First-principles data

PdLa₃Ge₃ [Imm2, No. 44] by PET-OMat-S (machine-learned potential) => bulk elastic modulus 63 GPa
Zn₃Pt₄Pd₄ [Cm, No. 8] by PET-OMAD-S (machine-learned potential) => bulk elastic modulus 194 GPa
PdBaO₃ [P6₃mc, No. 186] by PBEsol => bulk elastic modulus 69 GPa
Ir₂VTe₄Se₂ [Cm, No. 8] by SevenNet-0 (machine-learned potential) => bulk elastic modulus 55 GPa
Ni3CdO7 [R-3] by PET-OMAD-S (machine-learned potential) => bulk elastic modulus 104 GPa
SrBa₂STeSe [Pm, No. 6] by PBEsol => bulk elastic modulus 40 GPa
BiBaK [P6₃/mmc, No. 194] by PET-MAD-S 1.6 (machine-learned potential) => bulk elastic modulus 21 GPa
Ni₂TaTiSi₄ [Pmm2, No. 25] by HSE06 => bulk elastic modulus 166 GPa
Al₂Ga₂InN₅ [I4mm, No. 107] by PBEsol => bulk elastic modulus 213 GPa
AlSrSi₂ [P3̄m1, No. 164] by PBEsol => bulk elastic modulus 59 GPa
Ga₃NiRh₂Zr₃ [P6̄2m, No. 189] by PBEsol => bulk elastic modulus 164 GPa
Al₃Ga₄Ba [P4/mmm, No. 123] by PBEsol => bulk elastic modulus 58 GPa
Zn₃CdSe₂Te₂ [R3m, No. 160] by Stillinger-Weber (force field) => bulk elastic modulus 61 GPa
ZnTi₄GeC₂ [P6̄m2, No. 187] by PET-MAD-S 1.6 (machine-learned potential) => bulk elastic modulus 139 GPa
RuAlGa [Fdd2] by PET-OMat-S+D3(BJ) (machine-learned potential) => bulk elastic modulus 175 GPa
Sn₃Ba₂O₈ [C2/m, No. 12] by rigid-ion Morse (force field) => bulk elastic modulus 89 GPa
NaCaP [F-43m] by PBEsol => bulk elastic modulus 40 GPa
W₂S₅O [I4/mmm, No. 139] by vdW-DF-C09 => bulk elastic modulus 119 GPa
Ni₂Co₃Fe₂ [C2/m, No. 12] by PBEsol => bulk elastic modulus 227 GPa
CdHg₃SeSTe₂ [Pm, No. 6] by Stillinger-Weber (force field) => bulk elastic modulus 48 GPa
Ta₃ZrMg₅ [Imm2, No. 44] by PET-OMAD-S (machine-learned potential) => bulk elastic modulus 64 GPa
FeVTa₆ [I4/mmm, No. 139] by PBEsol => bulk elastic modulus 215 GPa
Ga₄AuAgPt₂ [Pm, No. 6] by PBEsol => bulk elastic modulus 123 GPa
LuYLi₂F₈ [I4̄, No. 82] by PET-MAD-S 1.6+D3(BJ) (machine-learned potential) => bulk elastic modulus 89 GPa